DFT results

| Compound | Symmetry | System | Theory | Result |
|---|---|---|---|---|
| cubic IrNbSi | F-43m | - | PBEsol | effective mass of electrons 0.20 m₀ |
| tetragonal AlTi2W | P42/mmc | constrained to the WMo2Al lattice | r²SCAN+SOC | theoretical band gap 0.00 eV |